DFT results

Compound; Case; Functional; Remark; Result
Cu substituting for Co at the coincidence interface of Si-terminated CoSi2(111) with N-terminated WC-type TaN(0001); one solute atom per 0.86 nm², matched at 7:12 surface cells, rotated by 10.9°, TaN strained by -2.2% and -2.2%; r2SCAN meta-GGA; "this method missed its lab check; an idealized interface, with no sites tried inside the TaN; a lower structure may exist; the clean interface may be only metastable; the conductor would break within itself first; the fracture surfaces are metastable"; "change in ideal work of separation per segregant atom, Rice-Wang thermodynamic model, segregant on the TaN fracture surface (negative if embrittling) 1.07 eV; change in ideal work of separation per unit area on solute segregation, solute remaining on the TaN surface 0.20 J/m²"
an extra Zn atom in amorphous SiO2 of ordinary density, built by bond switching; charge +1, Fermi level at mid-gap, mean over cells' lowest sites; HSE06 on r²SCAN geometries; "not checked against measurements; the glass is a bond-switching model"; E_sol vs. isolated Zn atom 0.70 eV
dissociative electron ionisation of an isolated BFBr molecule giving neutral BBr, F⁺ and 2 outgoing electrons; -; r²SCAN-D4//ωB97X-D3(BJ); not checked against measurements; thermochemical threshold E_th(0 K) 23.37 eV
a-TiO2 (4.1 OH/nm²); "bis(ethylcyclopentadienyl)ruthenium adsorbed on a full inhibitor layer of bis(dimethylamino)dimethylsilane (bound by SiMe2(NMe2)2 + H* → SiC4H12N* + C2H7N; 2.0 per nm²), less one molecule per cell,, A = 1.46 nm² per cell"; optB88-vdW//r²SCAN+rVV10; "not checked against measurements; one patch of a glass that a learned potential made"; non-dissociative adsorption energy (negative if bound) -1.27 eV